tetragonal GaSb (I-4m2), -2.25% strain along the [110] axis, no transverse cell relaxation by PBEsol => lowest optical-branch frequency at the BZ center (negative for an imaginary mode) 55.80 1/cm